DFT results

## tetragonal Ni<sub>4</sub>PdGaAs (space group No. 123)
r2SCAN meta-GGA results
mass density: 9.14 g/cm^3
ΔE vs. competing phases: 20 meV/atom
cohesive energy E<sub>c</sub>: 4.37 eV/atom
density of states at the Fermi level: 0.14 per eV per atom

## Mg2OsH6 (space group R-3)
r2SCAN+rVV10 results
formation energy per atom: -0.4 eV/atom

## KAsS2 (space group C2/c)
r2SCAN+rVV10 results
magnetic moment: 0.0 μB per atom

## orthorhombic SbSeI (space group No. 62)
r2SCAN+rVV10 results
average electron effective mass: 0.33 m0

## trigonal KNaLi<sub>2</sub>(SO<sub>4</sub>)<sub>2</sub> (space group No. 164)
r2SCAN+rVV10 results
mass density: 2.36 g/cm^3
ΔE vs. competing phases: 110 meV/atom
cohesive energy E<sub>c</sub>: 4.41 eV/atom

## rhombohedral SnGe<sub>4</sub>Te<sub>5</sub> (space group No. 160), temperature: 600, bands: hse06, doping: 19
Boltzmann transport at a constant relaxation time (r2SCAN's bands fitted to HSE06's, with spin-orbit coupling) results
S (p = 10¹⁹ cm⁻³, T = 600 K, constant τ): 304 μV K⁻¹
conductivity mass of holes (p = 10¹⁹ cm⁻³, T = 600 K): 0.47 m0
complexity factor at 600 K under 10¹⁹ cm⁻³ hole doping: 1.3
maximum p-type power factor at 600 K (τ = 10 fs): 24.2 μW/(cm K²)
peak thermoelectric power factor (PF) for holes along the most favourable axis at 600 K with a constant relaxation time of 10 fs: 25.9 μW/(cm K²)
ratio of the maximum p-type power factor along the best axis to the worst-axis power factor at the same carrier concentration and 600 K: 1.4

## triclinic Li<sub>3</sub>BiBrCl<sub>5</sub> (space group No. 1)
DFT (PBEsol) results
formation energy per atom: -1.5 eV/atom

## tetragonal Rb<sub>2</sub>Cd<sub>3</sub>SnBi<sub>4</sub> (space group No. 115)
r2SCAN+rVV10, for the best-conducting or the mean polarisation results
remark: above a zero of ε1 at 0.31 eV that is too damped to count
first plasmon energy E<sub>p</sub> (best-conducting or mean polarisation): 10.11 eV